Calculated properties

NTa [P-62m, no. 189], interstitial S diffusion, at rest S takes a site of N and pushes that atom out | RPBE on rescaled r²SCAN geometries (remark: not checked against measurements; the small cell strains the interstitial, raising its energy; the small cell strains the saddle, raising its energy; a lower path may have been missed) | diffusion barrier along [001] without ZPE correction 4.23 eV | energy barrier for [001] diffusion with zero-point vibrational energy from r2SCAN 4.20 eV